DFT results

r2SCAN+rVV10 gives the removal of one surface atom as Si(g) on H-saturated 4H-SiC(000-1), where each top C atom holds one H (0.98 nm² slab cell) (remark: not checked against measurements; an upper bound; on the hexagonally stacked one of this polytype's two terraces) a removal energy at the easiest site found, with any ligands taken from the surface of 12.43 eV.